compound & symmetry & method & formation energy [eV per atom] \\
\hline
HfPb2 & P6222 & r2SCAN & 0.04 \\